DFT results

tetragonal FeTi2CSn (#123), in the unit cell of FeMn2CSn; DFT-PBE; average distance from each atom to its closest neighbor: 2.101 Å; average of the 2 shortest interatomic distances from the Ti site: 1.938 Å
NbSSe, nanosheet, in the unit cell of MoSSe; DFT (LDA); average distance from each atom to its closest neighbor: 2.452 Å; thickness t measured between outermost atomic centres: 3.321 Å; average of the 6 shortest interatomic distances from the Nb site: 2.476 Å
monoclinic CoNbAl6 (#12), in the unit cell of TiNbAl6; DFT (LDA); average distance from each atom to its closest neighbor: 2.635 Å; average of the 12 shortest interatomic distances from the Co site: 2.754 Å
Al5P3As2 (I-4m2), on the lattice of Ga5P3As2; DFT-PBE; average distance from each atom to its closest neighbor: 2.413 Å; average of the 4 shortest interatomic distances from the Al site: 2.425 Å
YSc2GaN4 (P4mm), on the lattice of YSc2InN4; DFT-PBE; average distance from each atom to its closest neighbor: 2.165 Å; average of the 5 shortest interatomic distances from the Ga site: 2.277 Å
monoclinic ordered Sn0.5Si0.5O2 (#5), +1.5% [010] uniaxial strain, lateral dimensions fixed; DFT-PBEsol; average distance from each atom to its closest neighbor: 1.701 Å; shortest Sn–neighbor distance in the first coordination shell: 1.919 Å; longest Sn–neighbour distance in the first coordination sphere: 1.944 Å
rhombohedral Al2AsBi (#160), in the unit cell of Al2AsSb; DFT-PBEsol; average distance from each atom to its closest neighbor: 2.501 Å; average of the 4 shortest interatomic distances from the Bi site: 2.645 Å
orthorhombic Ba2ZnBi2 (#72), +3% biaxial strain in (010), no Poisson relaxation; DFT-PBE; average distance from each atom to its closest neighbor: 3.144 Å; shortest Zn–neighbor distance in the first coordination shell: 2.931 Å; longest Zn–neighbour distance in the first coordination sphere: 2.931 Å
hexagonal VMoN2 (#187), in the unit cell of NbMoN2; DFT-PBEsol; average distance from each atom to its closest neighbor: 2.164 Å; average of the 6 shortest interatomic distances from the V site: 2.159 Å
ZnTe (P63mc), +1% uniaxial strain along [0001], other dimensions held; DFT-PBEsol; average distance from each atom to its closest neighbor: 2.628 Å; shortest Zn–neighbor distance in the first coordination shell: 2.627 Å; longest Zn–neighbour distance in the first coordination sphere: 2.644 Å
tetragonal Ge2Si (#119), +2% biaxial strain in (001), no Poisson relaxation; DFT-r2SCAN; average distance from each atom to its closest neighbor: 2.444 Å; shortest Ge–neighbor distance in the first coordination shell: 2.437 Å; longest Ge–neighbour distance in the first coordination sphere: 2.475 Å
orthorhombic K2PbAs2 (#72), in the unit cell of K2GeAs2; DFT-PBE; average distance from each atom to its closest neighbor: 2.931 Å; average of the 4 shortest interatomic distances from the Pb site: 2.713 Å
ZrSSe, nanosheet, in-plane strain: +0.5%, biaxial; DFT-PBEsol; average distance from each atom to its closest neighbor: 2.593 Å; thickness t measured between outermost atomic centres: 3.009 Å; shortest Se–neighbor distance in the first coordination shell: 2.688 Å; longest Se–neighbour distance in the first coordination sphere: 2.688 Å
NiCl2, nanosheet, in-plane strain: +1.2%, biaxial; DFT-PBEsol; average distance from each atom to its closest neighbor: 2.367 Å; thickness t measured between outermost atomic centres: 2.547 Å; shortest Ni–neighbor distance in the first coordination shell: 2.367 Å; longest Ni–neighbour distance in the first coordination sphere: 2.367 Å
tetragonal Sc4CuAgAl2 (#123), +2% biaxial strain in (001), no Poisson relaxation; DFT (LDA); average distance from each atom to its closest neighbor: 2.888 Å; shortest Ag–neighbor distance in the first coordination shell: 2.936 Å; longest Ag–neighbour distance in the first coordination sphere: 2.936 Å
rutile TiO2 (P42/mnm), +4.5% shear strain between [100] and [001]; DFT-PBEsol; average distance from each atom to its closest neighbor: 1.930 Å; shortest Ti–neighbor distance in the first coordination shell: 1.930 Å; longest Ti–neighbour distance in the first coordination sphere: 1.978 Å
trigonal WZrS3Se (#156), +2.4% biaxial strain in (0001), no Poisson relaxation; r²SCAN+D3(BJ); average distance from each atom to its closest neighbor: 2.533 Å; shortest Se–neighbor distance in the first coordination shell: 2.582 Å; longest Se–neighbour distance in the first coordination sphere: 2.582 Å
trigonal IrCu2 (#164), -4.5% biaxial strain in (0001), no Poisson relaxation; DFT-PBE; average distance from each atom to its closest neighbor: 2.505 Å; shortest Cu–neighbor distance in the first coordination shell: 2.486 Å; longest Cu–neighbour distance in the first coordination sphere: 2.636 Å
rhombohedral VFeO3 (#146), in the unit cell of CrFeO3; DFT-PBE; average distance from each atom to its closest neighbor: 1.948 Å; average of the 6 shortest interatomic distances from the V site: 1.982 Å
trigonal Te (P3121), +1% biaxial strain in the (0001) plane, other dimensions held; DFT-PBE; average distance from each atom to its closest neighbor: 2.885 Å; shortest Te–neighbor distance in the first coordination shell: 2.885 Å; longest Te–neighbour distance in the first coordination sphere: 2.885 Å
ordered W0.5Mo0.5Se2, nanosheet; DFT-PBEsol; average distance from each atom to its closest neighbor: 2.529 Å; thickness t measured between outermost atomic centres: 3.742 Å; lattice constant a: 3.244 Å; b: 5.885 Å; average of the 3 shortest interatomic distances from the Se site: 2.554 Å
monoclinic ordered In0.5Ga1.5O3 (#8), -2.4% biaxial strain in (100), no Poisson relaxation; DFT-PBEsol; average distance from each atom to its closest neighbor: 1.897 Å; shortest Ga–neighbor distance in the first coordination shell: 1.796 Å; longest Ga–neighbour distance in the first coordination sphere: 2.086 Å
trigonal Ba3ZrSn2O9 (#164), in the unit cell of Sr3ZrSn2O9; DFT-PBE; average distance from each atom to its closest neighbor: 2.228 Å; average of the 12 shortest interatomic distances from the Ba site: 2.919 Å
CuO, nanosheet, in the unit cell of SnO; DFT-PBEsol; average distance from each atom to its closest neighbor: 1.911 Å; average of the 4 shortest interatomic distances from the Cu site: 1.911 Å
orthorhombic RuCoPdNi (#47), +3% biaxial strain in (001), no Poisson relaxation; DFT-PBE; average distance from each atom to its closest neighbor: 2.664 Å; shortest Ni–neighbor distance in the first coordination shell: 2.664 Å; longest Ni–neighbour distance in the first coordination sphere: 2.749 Å
orthorhombic ordered Nb0.25Ta0.75Si (#25), in the unit cell of ZrTa3Si4; DFT-PBEsol; average distance from each atom to its closest neighbor: 2.666 Å; average of the 10 shortest interatomic distances from the Nb site: 2.784 Å
orthorhombic NbHfSiGe (#47), in the unit cell of NbTiSiGe; DFT-PBE; average distance from each atom to its closest neighbor: 2.631 Å; average of the 12 shortest interatomic distances from the Hf site: 2.856 Å
SnGe2TeS2Se3, nanosheet, in the unit cell of SnPt2TeS2Se3; DFT-PBEsol; average distance from each atom to its closest neighbor: 2.542 Å; thickness t measured between outermost atomic centres: 3.366 Å; average of the 6 shortest interatomic distances from the Ge site: 2.600 Å
tetragonal SbSe3 (#123), +5.4% [001]/[100] shear strain; DFT-PBEsol; average distance from each atom to its closest neighbor: 2.812 Å; shortest Se–neighbor distance in the first coordination shell: 2.795 Å; longest Se–neighbour distance in the first coordination sphere: 2.889 Å
tetragonal Sr2PbSnO6 (#123), in the unit cell of Ba2PbSnO6; DFT-PBEsol; average distance from each atom to its closest neighbor: 2.245 Å; average of the 12 shortest interatomic distances from the Sr site: 2.974 Å
tetragonal ordered Mg1.5Zn1.5As2 (#111), in the unit cell of Cd3Zn3As4; DFT-r2SCAN; average distance from each atom to its closest neighbor: 2.627 Å; average of the 8 shortest interatomic distances from the Mg site: 2.883 Å
InGa2AlO6 (Cm), +3% uniaxial strain along [010], other dimensions held; DFT-PBEsol; average distance from each atom to its closest neighbor: 1.890 Å; shortest O–neighbor distance in the first coordination shell: 1.833 Å; longest O–neighbour distance in the first coordination sphere: 2.219 Å